Relaxed structures from a DFT study of Mg on Al's site at the perfect basal screw dislocation in AlN (P63mc)

They can include metastable forms and reference structures, such as a clean host or a free molecule. Learned potentials proposed many of the starting structures, and made any amorphous part.

The defect in the dipole's cell (Al287MgN288, net moment 1 μB), relaxed in r2SCAN:
576
Lattice="16.2484 -14.9327 1.5532 16.1962 14.9327 -1.5536 0 0 12.4276" pbc="T T T"
N 22.727 7.168 -0.644
Al 10.13 7.769 -0.605
Al 20.933 7.765 -0.473
N 20.939 9.663 -0.453
Al 11.938 10.237 -0.455
N 20.928 4.7 -0.37
Al 11.942 5.286 -0.389
N 11.928 7.182 -0.441
N 17.328 7.179 -0.365
Al 15.533 7.767 -0.36
N 15.536 9.661 -0.361
Al 17.33 10.253 -0.355
N 15.538 4.689 -0.281
Al 17.33 5.284 -0.291
N 17.328 12.148 -0.285
Al 15.535 12.738 -0.262
N 11.927 2.192 -0.164
Al 20.902 2.8 -0.23
N 17.317 2.198 -0.121
Al 15.528 2.792 -0.133
N 15.551 -0.296 0.115
N 20.903 -0.311 0.139
Al 17.336 0.299 0.084
Al 11.957 0.29 0.159
Al 22.672 0.292 0.198
N 3.778 2.2 0.185
Al 29.064 2.783 0.197
Al 15.554 -2.194 0.262
N 11.961 -2.801 0.36
Al 20.939 -2.206 0.353
N 10.199 -0.309 0.354
N 25.396 2.171 0.371
N 22.721 -2.808 0.538
Al 10.176 -2.195 0.507
Al 7.443 2.79 0.517
N 10.161 -5.276 0.635
Al 22.747 -4.69 0.595
N 7.441 4.687 0.578
Al 25.441 5.256 0.628
N 26.382 -5.263 0.922
Al 6.536 -4.675 0.938
Al 9.225 5.277 0.948
N 9.214 7.177 0.933
Al 23.643 7.757 0.885
N 6.524 -2.776 0.965
Al 26.407 -2.208 1.01
Al 23.654 2.77 1.034
N 23.656 4.672 0.984
N 26.473 -0.369 1.076
N 20.025 7.181 1.097
Al 12.837 7.767 1.121
N 12.841 9.659 1.11
Al 20.028 10.25 1.118
N 28.196 -2.814 1.197
Al 4.734 -2.201 1.176
N 9.179 2.188 1.234
N 12.847 4.691 1.192
Al 20.025 5.287 1.185
N 14.632 7.177 1.193
Al 18.23 7.769 1.18
N 18.233 9.664 1.19
Al 14.634 10.251 1.193
Al 6.483 0.324 1.306
N 18.233 4.694 1.27
Al 14.639 5.282 1.256
N 14.634 12.147 1.277
Al 18.23 12.738 1.277
N 4.723 -0.303 1.376
N 31.787 -0.297 1.443
Al 28.173 0.268 1.384
N 14.625 2.197 1.438
N 20.004 2.197 1.372
Al 12.838 2.795 1.375
Al 18.219 2.795 1.409
Al 1.126 0.3 1.465
N 14.659 -12.737 1.68
Al 18.246 -12.136 1.702
N 12.871 -0.302 1.728
N 18.236 -0.296 1.663
Al 14.649 0.296 1.652
Al 20.018 0.302 1.661
N 28.158 2.178 1.741
N 18.259 -10.237 1.844
N 14.656 -2.789 1.833
Al 18.246 -2.194 1.823
N 23.562 -0.333 1.806
Al 4.685 2.807 1.78
N 12.872 -10.252 1.933
Al 14.664 -9.655 1.861
Al 20.05 -9.642 1.927
N 14.656 -7.759 1.92
Al 18.253 -7.163 1.929
N 18.253 -5.268 1.916
Al 14.657 -4.685 1.917
N 20.037 -2.786 1.915
Al 12.864 -2.199 1.884
Al 9.223 0.274 1.9
N 6.439 2.177 1.938
Al 26.391 2.764 1.919
N 20.048 -7.75 2.012
Al 12.861 -7.172 1.996
N 12.864 -5.28 2.006
Al 20.049 -4.682 1.981
N 9.237 -2.781 2.106
Al 23.632 -2.189 2.093
N 26.37 4.659 2.142
Al 6.507 5.274 2.119
N 9.24 -7.774 2.188
Al 23.669 -7.163 2.225
N 23.674 -5.259 2.184
Al 9.247 -4.681 2.202
N 7.455 -5.271 2.467
Al 25.463 -4.656 2.454
N 25.444 -2.738 2.542
Al 7.456 -2.19 2.506
N 10.156 4.686 2.548
N 22.73 7.162 2.464
Al 10.13 7.774 2.499
Al 22.734 5.259 2.551
Al 20.936 7.763 2.633
Al 11.931 10.253 2.65
N 3.824 -2.786 2.729
N 7.503 -0.294 2.713
Mg 25.369 0.187 2.705
N 22.689 2.184 2.743
N 20.935 4.698 2.74
Al 11.941 5.287 2.718
N 11.925 7.184 2.665
N 17.328 7.18 2.741
Al 15.534 7.769 2.746
N 15.536 9.663 2.745
N 20.94 9.662 2.653
Al 29.091 -2.193 2.775
Al 10.152 2.8 2.775
N 15.538 4.69 2.826
Al 17.331 5.284 2.815
Al 17.33 10.253 2.752
N 17.327 12.15 2.822
Al 15.535 12.741 2.846
N 29.095 -0.297 2.943
N 11.926 2.192 2.942
Al 20.916 2.801 2.884
N 2.031 -0.296 2.992
Al 3.811 0.309 2.978
Al 30.878 0.296 3.01
N 17.318 2.199 2.986
Al 15.529 2.793 2.974
N 17.348 -12.735 3.232
Al 15.56 -12.141 3.249
N 15.553 -0.295 3.223
Al 17.337 0.301 3.194
N 20.913 -0.297 3.271
Al 11.957 0.29 3.266
Al 22.678 0.312 3.275
N 3.778 2.2 3.291
Al 29.071 2.802 3.303
N 15.567 -10.244 3.398
Al 17.358 -9.647 3.404
N 17.347 -2.783 3.387
Al 15.554 -2.194 3.369
N 20.959 -10.228 3.48
Al 11.966 -9.658 3.513
N 17.353 -7.752 3.475
Al 15.559 -7.165 3.472
N 15.559 -5.271 3.471
Al 17.352 -4.678 3.46
N 11.961 -2.8 3.466
Al 20.942 -2.195 3.468
N 10.199 -0.309 3.461
N 11.95 -7.762 3.558
Al 20.958 -7.164 3.58
N 20.961 -5.266 3.553
Al 11.958 -4.692 3.565
Al 10.176 -2.195 3.614
N 25.45 2.257 3.558
Al 7.443 2.791 3.623
Al 10.155 -7.174 3.722
N 10.162 -5.276 3.74
Al 22.752 -4.665 3.711
N 22.735 -2.767 3.669
N 7.441 4.688 3.683
Al 25.451 5.263 3.745
N 22.753 -7.757 3.754
N 26.382 -5.255 4.023
Al 6.537 -4.676 4.044
N 9.214 7.18 4.037
Al 23.645 7.76 3.991
N 6.524 -2.776 4.071
Al 26.392 -2.178 4.141
N 23.667 4.674 4.102
Al 9.225 5.278 4.053
Al 23.649 2.771 4.209
N 20.025 7.182 4.203
Al 12.836 7.772 4.224
N 12.838 9.666 4.21
Al 20.029 10.25 4.224
N 28.177 -2.777 4.303
Al 4.734 -2.2 4.282
N 9.178 2.188 4.34
N 12.847 4.691 4.298
Al 20.025 5.288 4.291
N 14.63 7.18 4.299
Al 18.23 7.769 4.286
N 18.233 9.664 4.296
Al 14.634 10.253 4.298
Al 6.483 0.325 4.412
N 18.232 4.696 4.376
Al 14.638 5.283 4.362
N 14.635 12.148 4.382
Al 18.23 12.738 4.383
N 4.723 -0.303 4.483
N 26.486 -0.265 4.46
N 31.784 -0.293 4.548
Al 28.236 0.329 4.537
N 14.625 2.197 4.543
N 20.001 2.204 4.479
Al 12.838 2.795 4.481
Al 18.217 2.798 4.515
Al 1.125 0.301 4.571
N 14.659 -12.735 4.787
Al 18.246 -12.134 4.808
N 12.871 -0.303 4.835
N 18.239 -0.293 4.774
Al 14.648 0.296 4.758
Al 20.02 0.312 4.779
N 18.259 -10.236 4.949
N 14.656 -2.788 4.939
Al 18.247 -2.192 4.932
N 28.181 2.22 4.862
Al 4.685 2.807 4.886
N 12.876 -10.239 5.038
Al 14.669 -9.649 4.967
Al 20.05 -9.64 5.033
N 14.659 -7.754 5.026
Al 18.254 -7.162 5.035
N 18.255 -5.267 5.022
Al 14.658 -4.683 5.023
N 20.038 -2.783 5.025
Al 12.864 -2.199 4.991
N 23.733 -0.275 5.006
Al 9.223 0.274 5.006
N 6.439 2.177 5.044
N 20.049 -7.747 5.117
Al 12.863 -7.168 5.101
N 12.865 -5.277 5.11
Al 20.05 -4.679 5.089
Al 26.412 2.834 5.088
N 9.237 -2.781 5.213
Al 23.67 -2.174 5.229
Al 6.506 5.273 5.225
N 9.242 -7.768 5.293
Al 23.669 -7.162 5.331
N 23.676 -5.257 5.291
Al 9.248 -4.681 5.309
N 26.391 4.711 5.263
N 7.455 -5.269 5.573
Al 25.468 -4.666 5.562
Al 7.456 -2.189 5.612
N 22.729 7.17 5.57
Al 10.13 7.77 5.606
N 25.457 -2.754 5.651
N 10.156 4.687 5.654
Al 22.73 5.271 5.664
Al 20.934 7.766 5.74
N 3.824 -2.786 5.835
N 7.503 -0.294 5.82
N 20.932 4.704 5.847
Al 11.942 5.287 5.823
N 11.927 7.184 5.77
N 17.327 7.181 5.848
N 20.939 9.664 5.76
Al 11.934 10.25 5.758
Al 29.093 -2.186 5.89
Al 25.435 0.308 5.936
N 22.662 2.184 5.854
Al 10.152 2.8 5.88
N 15.537 4.691 5.931
Al 17.329 5.285 5.921
Al 15.533 7.769 5.852
N 15.535 9.664 5.851
Al 17.33 10.253 5.858
N 17.328 12.149 5.928
N 11.926 2.192 6.048
Al 20.902 2.808 5.995
Al 15.536 12.739 5.954
N 2.03 -0.295 6.099
N 29.121 -0.293 6.069
Al 3.811 0.309 6.084
Al 30.895 0.301 6.13
N 17.315 2.2 6.091
Al 15.527 2.793 6.079
N 17.349 -12.733 6.339
N 15.552 -0.295 6.33
Al 17.336 0.302 6.301
Al 15.562 -12.138 6.357
N 20.937 -0.3 6.374
Al 11.956 0.29 6.372
Al 22.698 0.322 6.425
N 3.778 2.2 6.398
Al 29.086 2.805 6.427
N 15.567 -10.241 6.505
Al 17.359 -9.646 6.511
N 17.347 -2.783 6.494
Al 15.554 -2.194 6.476
N 20.958 -10.228 6.586
Al 11.982 -9.64 6.625
N 17.354 -7.752 6.581
Al 15.56 -7.163 6.579
N 15.559 -5.27 6.578
Al 17.353 -4.678 6.567
N 11.961 -2.8 6.573
Al 20.949 -2.199 6.576
N 10.198 -0.31 6.567
N 25.404 2.201 6.594
N 11.959 -7.749 6.666
Al 20.959 -7.164 6.687
N 20.963 -5.266 6.659
Al 11.959 -4.692 6.672
Al 10.176 -2.195 6.72
Al 7.443 2.789 6.729
Al 10.159 -7.172 6.83
N 10.162 -5.274 6.846
Al 22.755 -4.668 6.819
N 22.743 -2.767 6.776
N 7.44 4.686 6.789
N 22.753 -7.759 6.859
Al 25.447 5.282 6.853
N 26.384 -5.262 7.129
N 9.214 7.175 7.143
Al 23.642 7.766 7.099
Al 6.536 -4.674 7.151
N 6.524 -2.775 7.178
N 23.662 4.689 7.207
Al 9.225 5.275 7.16
Al 26.402 -2.182 7.262
Al 23.658 2.791 7.286
N 20.023 7.185 7.31
Al 12.837 7.768 7.332
N 12.84 9.66 7.317
Al 20.028 10.251 7.331
N 28.186 -2.791 7.41
Al 4.734 -2.2 7.389
N 26.431 -0.302 7.448
N 9.178 2.188 7.447
N 12.846 4.689 7.404
Al 20.022 5.292 7.399
N 14.631 7.178 7.406
Al 18.228 7.77 7.393
N 18.232 9.665 7.403
Al 14.634 10.25 7.406
Al 6.483 0.324 7.519
N 18.23 4.696 7.482
Al 14.638 5.282 7.469
N 14.636 12.145 7.489
Al 18.231 12.738 7.49
N 4.723 -0.303 7.589
Al 28.188 0.296 7.633
N 14.624 2.197 7.65
N 19.994 2.2 7.584
Al 12.837 2.794 7.587
Al 18.213 2.798 7.622
N 31.792 -0.297 7.662
Al 1.13 0.3 7.681
N 14.67 -12.733 7.9
Al 18.246 -12.135 7.916
N 12.869 -0.303 7.941
N 18.243 -0.295 7.877
Al 14.647 0.296 7.865
Al 20.025 0.308 7.883
N 14.656 -2.788 8.046
Al 18.248 -2.194 8.038
N 28.154 2.199 7.955
Al 4.685 2.806 7.993
N 18.259 -10.236 8.057
Al 14.674 -9.647 8.077
Al 20.05 -9.641 8.139
N 14.661 -7.753 8.134
Al 18.254 -7.162 8.142
N 18.255 -5.268 8.129
Al 14.658 -4.683 8.131
N 20.039 -2.786 8.128
Al 12.864 -2.199 8.098
N 23.723 -0.286 8.12
Al 9.223 0.273 8.113
N 12.884 -10.236 8.152
N 20.049 -7.748 8.223
Al 12.866 -7.166 8.212
N 12.865 -5.275 8.22
Al 20.05 -4.681 8.196
N 6.439 2.177 8.151
Al 26.377 2.804 8.152
N 9.238 -2.78 8.32
Al 23.674 -2.187 8.343
Al 6.506 5.269 8.332
N 9.24 -7.755 8.403
Al 23.667 -7.169 8.437
N 23.674 -5.267 8.396
Al 9.248 -4.681 8.415
N 26.38 4.688 8.356
N 7.453 -5.265 8.681
Al 25.467 -4.678 8.669
Al 7.456 -2.19 8.72
N 22.726 7.173 8.678
Al 10.132 7.763 8.713
N 25.453 -2.78 8.757
N 10.156 4.685 8.761
Al 22.726 5.274 8.767
Al 20.932 7.768 8.848
N 3.825 -2.785 8.942
N 7.503 -0.294 8.927
N 22.657 2.179 8.942
Al 11.943 5.284 8.931
N 11.929 7.178 8.877
N 20.938 9.665 8.868
Al 11.934 10.242 8.866
Al 29.092 -2.195 8.997
Al 25.439 0.273 8.993
Al 10.152 2.799 8.988
N 15.537 4.69 9.038
N 20.929 4.704 8.952
Al 17.328 5.285 9.028
N 17.328 7.18 8.955
Al 15.533 7.767 8.959
N 15.536 9.661 8.958
Al 17.33 10.253 8.965
N 17.33 12.148 9.035
Al 20.901 2.805 9.096
Al 15.537 12.738 9.06
N 2.034 -0.297 9.207
N 29.105 -0.301 9.161
Al 3.813 0.309 9.192
Al 30.882 0.295 9.233
N 11.927 2.192 9.156
N 17.312 2.199 9.197
Al 15.525 2.792 9.186
N 17.352 -12.734 9.448
N 15.55 -0.296 9.435
Al 17.334 0.3 9.404
Al 15.566 -12.139 9.47
N 20.935 -0.304 9.478
Al 11.956 0.289 9.48
Al 22.699 0.318 9.539
N 3.78 2.2 9.506
Al 29.065 2.79 9.525
N 15.57 -10.242 9.615
Al 17.36 -9.647 9.619
N 17.345 -2.785 9.598
Al 15.554 -2.194 9.582
N 20.957 -10.229 9.693
Al 11.972 -9.648 9.731
N 17.354 -7.753 9.688
Al 15.56 -7.165 9.688
N 15.558 -5.271 9.686
Al 17.352 -4.68 9.673
N 11.961 -2.799 9.681
Al 20.947 -2.202 9.682
N 10.199 -0.309 9.674
N 25.394 2.186 9.68
N 11.955 -7.754 9.773
Al 20.958 -7.169 9.793
N 20.96 -5.273 9.765
Al 11.959 -4.691 9.781
Al 10.175 -2.195 9.828
Al 7.443 2.79 9.837
Al 10.158 -7.169 9.939
Al 22.752 -4.678 9.923
N 22.736 -2.78 9.877
N 7.44 4.686 9.898
N 22.752 -7.766 9.965
N 10.162 -5.271 9.955
Al 25.445 5.269 9.952
N 26.386 -5.274 10.237
Al 23.642 7.763 10.206
Al 6.535 -4.673 10.259
N 6.524 -2.774 10.286
N 23.658 4.683 10.308
Al 9.226 5.274 10.269
N 9.216 7.174 10.253
Al 26.396 -2.199 10.359
Al 23.653 2.784 10.371
N 20.023 7.184 10.418
Al 12.838 7.764 10.439
N 12.842 9.654 10.425
Al 20.027 10.251 10.439
N 28.185 -2.8 10.518
Al 4.734 -2.201 10.496
N 26.423 -0.318 10.504
N 12.847 4.689 10.513
Al 20.021 5.29 10.505
N 14.633 7.176 10.514
Al 18.228 7.769 10.501
N 18.232 9.664 10.511
Al 14.635 10.248 10.512
Al 6.484 0.324 10.627
N 9.179 2.188 10.554
N 18.229 4.696 10.589
Al 14.639 5.281 10.577
N 14.64 12.141 10.595
Al 18.23 12.738 10.598
N 4.724 -0.303 10.697
Al 28.179 0.278 10.733
N 19.99 2.199 10.686
Al 12.837 2.794 10.696
Al 18.211 2.797 10.727
N 31.793 -0.297 10.761
Al 1.129 0.3 10.785
N 14.625 2.197 10.758
N 14.658 -12.736 11.003
Al 18.248 -12.135 11.024
N 12.87 -0.302 11.049
N 18.233 -0.297 10.979
Al 14.648 0.296 10.972
Al 20.013 0.305 10.981
Al 18.245 -2.196 11.142
N 28.146 2.184 11.061
Al 4.686 2.807 11.101
N 18.259 -10.237 11.165
Al 14.667 -9.653 11.183
Al 20.05 -9.643 11.247
N 14.658 -7.757 11.241
Al 18.253 -7.164 11.25
N 18.252 -5.271 11.236
Al 14.657 -4.684 11.238
N 14.656 -2.789 11.153
N 20.032 -2.793 11.23
Al 12.864 -2.199 11.205
N 23.711 -0.301 11.209
Al 9.223 0.274 11.221
Al 26.368 2.786 11.248
N 12.876 -10.247 11.256
N 20.048 -7.751 11.33
Al 12.863 -7.17 11.319
N 12.865 -5.278 11.327
Al 20.047 -4.686 11.301
N 6.44 2.177 11.259
N 9.237 -2.78 11.427
Al 23.666 -2.201 11.442
Al 6.506 5.272 11.441
N 9.239 -7.763 11.508
Al 23.667 -7.176 11.543
N 23.672 -5.28 11.498
Al 9.248 -4.681 11.524
N 26.375 4.675 11.458
N 7.454 -5.267 11.788
Al 25.463 -4.687 11.771
Al 7.456 -2.19 11.827
N 25.444 -2.797 11.853
N 10.156 4.686 11.87
Al 22.725 5.267 11.871
N 7.503 -0.294 12.035
N 22.653 2.168 12.037
N 3.824 -2.785 12.05
Al 29.095 -2.2 12.101
Al 25.438 0.239 12.072
Al 10.152 2.799 12.096
N 2.031 -0.296 12.314
N 29.124 -0.307 12.253
Al 3.812 0.309 12.299
Al 30.888 0.294 12.332
N 17.349 -12.734 12.553
Al 15.56 -12.141 12.572
N 15.567 -10.244 12.72
Al 17.358 -9.648 12.726
N 17.346 -2.785 12.707
N 20.958 -10.228 12.801
Al 11.966 -9.657 12.835
N 17.353 -7.753 12.796
Al 15.558 -7.167 12.795
N 15.558 -5.272 12.793
Al 17.352 -4.68 12.781
N 11.953 -7.761 12.879
Al 20.955 -7.171 12.901
N 20.953 -5.278 12.873
Al 11.958 -4.693 12.887
Al 10.156 -7.176 13.045
N 22.753 -7.761 13.076
